Computed values

compound & symmetry & method & result \\
\hline
KRbAg2O4 & Amm2 & DFT-r2SCAN & density ρ 4.194 g/cc; average nearest-neighbor distance ⟨d_NN⟩ 2.182 Å; length of lattice vector a 5.931 Å; b lattice parameter 4.388 Å; cell length c 12.30 Å; mean nearest-neighbour (NN) distance of rubidium for a coordination number of 6 2.840 Å \\
CdMg4S4Se & R3m & DFT-r2SCAN & density ρ 2.899 g/cc; average nearest-neighbor distance ⟨d_NN⟩ 2.478 Å; length of lattice vector a 4.072 Å; cell length c 49.88 Å; average of the 4 shortest interatomic distances from the Mg site 2.474 Å \\
BaSrAg2SbAs & C2/m & DFT-HSE06 & density ρ 6.222 g/cc; average nearest-neighbor distance ⟨d_NN⟩ 2.930 Å; length of lattice vector a 19.46 Å; b lattice parameter 4.714 Å; cell length c 8.170 Å; cell angle beta (conventional cell) 114.8 deg \\
Mg3La intermetallic & Pm-3m & DFT-r2SCAN & density ρ 3.114 g/cc; average nearest-neighbor distance ⟨d_NN⟩ 3.418 Å; length of lattice vector a 4.834 Å; average of the 12 shortest interatomic distances from the La site 3.418 Å \\
Cs2KRbAg2P2 & Pm & DFT-r2SCAN & density ρ 4.277 g/cc; average nearest-neighbor distance ⟨d_NN⟩ 2.989 Å; length of lattice vector a 6.409 Å; b lattice parameter 6.149 Å; cell length c 6.873 Å; cell angle beta (conventional cell) 106.7 deg \\
Sn2PbO6 (tin lead oxide) & Cm & DFT-r2SCAN & density ρ 7.453 g/cc; average nearest-neighbor distance ⟨d_NN⟩ 2.074 Å; length of lattice vector a 15.21 Å; b lattice parameter 3.252 Å; cell length c 4.880 Å; cell angle beta (conventional cell) 93.29 deg \\
YZr3Co6Al2 & R3m & DFT-r2SCAN & density ρ 7.331 g/cc; average nearest-neighbor distance ⟨d_NN⟩ 2.549 Å; length of lattice vector a 5.107 Å; cell length c 23.17 Å; mean nearest-neighbour (NN) distance of zirconium for a coordination number of 16 2.948 Å; mean nearest-neighbour (NN) distance of yttrium for a coordination number of 16 2.972 Å \\
Ga3AlN2As2 & R3m & DFT-r2SCAN & density ρ 5.165 g/cc; average nearest-neighbor distance ⟨d_NN⟩ 2.074 Å; length of lattice vector a 3.590 Å; cell length c 35.78 Å; average of the 4 shortest interatomic distances from the As site 2.360 Å \\
MgAl2Te4 (magnesium aluminum telluride) & I-4 & DFT-r2SCAN & density ρ 4.243 g/cc; average nearest-neighbor distance ⟨d_NN⟩ 2.660 Å; length of lattice vector a 6.241 Å; cell length c 11.83 Å; average of the 4 shortest interatomic distances from the Mg site 2.810 Å \\
Al2PSb & I-42d & DFT-r2SCAN & density ρ 3.494 g/cc; average nearest-neighbor distance ⟨d_NN⟩ 2.460 Å; length of lattice vector a 5.829 Å; cell length c 11.57 Å; average of the 4 shortest interatomic distances from the Al site 2.524 Å \\
YTi2InC & P4/mmm & DFT-r2SCAN & density ρ 5.785 g/cc; average nearest-neighbor distance ⟨d_NN⟩ 2.387 Å; length of lattice vector a 4.326 Å; cell length c 4.777 Å; average of the 2 shortest interatomic distances from the Y site 2.389 Å \\
TaNb3Ti2C3 (tantalum niobium titanium carbide) & P3m1 & DFT-r2SCAN & density ρ 7.966 g/cc; average nearest-neighbor distance ⟨d_NN⟩ 2.167 Å; length of lattice vector a 3.099 Å; cell length c 14.82 Å; average of the 3 shortest interatomic distances from the Ti site 2.144 Å \\
ordered In0.75Ga0.25N & P-4m2 & DFT-r2SCAN & density ρ 6.752 g/cc; average nearest-neighbor distance ⟨d_NN⟩ 2.092 Å; length of lattice vector a 3.434 Å; cell length c 9.805 Å; average of the 4 shortest interatomic distances from the N site 2.112 Å \\
Hg4BeSeTe4 & R3m & DFT-r2SCAN & density ρ 7.342 g/cc; average nearest-neighbor distance ⟨d_NN⟩ 2.672 Å; length of lattice vector a 4.462 Å; cell length c 55.12 Å; average of the 4 shortest interatomic distances from the Be site 2.601 Å \\
AgSiAs & R3m & DFT-r2SCAN & density ρ 5.073 g/cc; average nearest-neighbor distance ⟨d_NN⟩ 2.385 Å; length of lattice vector a 3.628 Å; cell length c 18.17 Å; average of the 4 shortest interatomic distances from the As site 2.413 Å \\
Ag4LiI5 & R-3m & DFT-r2SCAN & density ρ 6.242 g/cc; average nearest-neighbor distance ⟨d_NN⟩ 3.051 Å; length of lattice vector a 4.326 Å; cell length c 52.84 Å; average of the 6 shortest interatomic distances from the Ag site 3.063 Å \\